Task: estimate the r2SCAN result for an O atom (bonded to 4 In at 2.15 to 2.28 Å) in amorphous InGaZnO4 of low density (5.53 g/cm³) (defect-free, quenched sample 8) (remark: such values missed their lab check; a learned potential made the glass).
Answer: ¹⁷O NMR quadrupolar coupling parameter C_Q 3.26 MHz and quadrupole asymmetry parameter η 0.71